First-principles data

* Ba15Be4O12Te7 in P-3m1: r²SCAN calculated E_gap 1.3 eV